Formula, Space group, Method, Cell volume per atom [A^3/atom]
VWMoMn, "P4₂/mmc, no. 131", DFT-PBEsol, 13.6